{"compound": "K3Tb2ErS6", "space_group": "C2/m", "method": "r²SCAN+rVV10", "mean atomic volume [A^3/atom]": 25.4}
{"compound": "Ca3LaIr", "space_group": "C2/m", "method": "DFT (r2SCAN)", "hyperbolic window width [eV]": 0.00, "average interband contribution to Im(ε) in the 800–2500 nm range": 30}